Calculated properties

Formula	Method	Remark	Nearest-neighbor Co distance at the lowest-energy site [Å]	zad − z_top(clean) at the lowest-energy site [Å]	net Bader charge at the lowest-energy adsorption site [e]	Magnitude of the adatom's Hirshfeld magnetic moment (spin only) at the lowest-energy site [μ_B]
single Mo adatom on Co(0001) with 0.25 ML Cr substituted into the top layer	RPBE	the added element's arrangement is assumed	2.24	1.49	0.26	0.38